First-principles data

- Cu4Al4Se7S (Imm2): AK13 conduction-band effective mass 0.28 m_0